Computed values

| Compound | Symmetry | Case | Theory | Theoretical band gap [eV] |
|---|---|---|---|---|
| HgZn2S3(11-20) surface | R3m, rhombohedral | 3.9 Å slab | WC | 2.68 |
| LaSn(001) surface | Cmcm, orthorhombic | 13.2 Å slab | r²SCAN+SOC | 0.00 |
| Mg3Pt2PdGa3 | P-62m | - | HSE | 0.00 |
| ordered In0.2Al0.8P0.2As0.8 | Cm, monoclinic | - | HSE | 1.98 |